{"formula": "monoclinic hafnium dioxide", "case": "Sn-Ti pair (Sn_Hf–Ti_Hf), -1 charge state, S = 1/2, symmetry close to C1", "xc": "PBEsol on HSE06 geometries", "net spin on all the Hf atoms [electrons]": 0.06, "net spin on all the O atoms [electrons]": 0.13, "net spin on all the Sn atoms [electrons]": 0.03, "net spin on all the Ti atoms [electrons]": 0.79}
{"formula": "HZO", "sg": "Pc, no. 7", "case": "N-Ti pair (N_O–Ti_Hf), spin-1/2 center of approximate C1 symmetry in the 0 charge state, on the O site bonded to 2 Hf and 1 Zr (mean bond length 2.11 Å), polar o-phase, Hf and Zr ordered on alternate (001) planes", "xc": "DD-PBE0 on HSE06 geometries", "remark": "this charge is never the stable one", "net spin on all the Hf atoms [electrons]": 0.00, "net spin on all the N atoms [electrons]": 0.83, "net spin on all the O atoms [electrons]": 0.19, "net spin on all the Ti atoms [electrons]": -0.02, "net spin on all the Zr atoms [electrons]": -0.01}